Calculations on a 2D sheet of InTe with DFT (r2SCAN) yield an ionization energy of 5.65 eV.

Calculations on a 2D sheet of BN [P-6m2] (3L) with DFT (LDA) yield an ionization energy of 6.07 eV.

With PBE+rVV10L, we obtain for a (001)-oriented surface of pyrite-type CdS2 [Pa-3] (9.4-Å-thick slab) an ionization energy of 4.97 eV.

Calculations on a 2D sheet of ordered Sn1.5Ge0.5NBr with DFT-PBE (remark: doubtful) yield an ionization energy of 5.42 eV.

In the lab, HgTe (F-43m) shows an ionisation energy of 5.5 eV (photoelectric threshold). With DFT-PBE, we obtain for a (10-10)-oriented surface of wurtzite HgTe (12.0-Å-thick slab) an ionization energy of 4.82 eV.

Calculations on a 2D sheet of WSSe [R3m] (3L) with HSE06@PBE (remark: doubtful) yield an ionization energy of 5.81 eV.

Calculations on a (100)-oriented surface of OsSbSe [P2_1/c] (11.7-Å-thick slab) with DFT (LDA) yield an ionization energy of 4.94 eV.

With r²SCAN+D3(BJ), we obtain for a 2D sheet of BiSbSeTe2 [R3m] (2L) (remark: doubtful) an ionization energy of 4.78 eV.

With DFT-PBEsol, we obtain for a (11-20)-oriented surface of ordered ZnS0.6Se0.4 [R3m] (5.8-Å-thick slab) an ionization energy of 6.01 eV.

With DFT-PBE, we obtain for a (0001)-oriented surface of hexagonal TiZnO3 (18.8-Å-thick slab) an ionization energy of 6.35 eV.

With PBE0@PBE, we obtain for a (110)-oriented surface of NaC [I4_1/acd] (9.5-Å-thick slab) an ionization energy of 6.23 eV.

With DFT-PBEsol, we obtain for a (100)-oriented surface of Ga3AsSb2 [I-4m2] (4.2-Å-thick slab) an ionization energy of 4.82 eV.